Within r2SCAN, Cu$_3$Ag [C2/c, monoclinic] is found to have a volume of 13 Å³/atom.

AgAuIn$_2$ [Amm2, orthorhombic] was studied in r2SCAN, where its volume equals 21 Å³/atom.

ScNiIn$_2$ [I4/mmm, tetragonal] was studied in r2SCAN, where its volume equals 19 Å³/atom.

LaRuPtGa2 [P4/nmm] was studied in r2SCAN, where its volume equals 19 Å³/atom.

Within r2SCAN, CaCu$_{10}$Ag [Pmmm, orthorhombic] is found to have a volume of 14 Å³/atom.

Within r2SCAN, Cu3Ta8S24 [Pm] is found to have a volume of 20 Å³/atom.

Within r2SCAN, BaY4Au5 [P4/mmm] is found to have a volume of 24 Å³/atom.

Within r2SCAN, SrCrIrO$_6$ [P312, trigonal] is found to have a volume of 13 Å³/atom.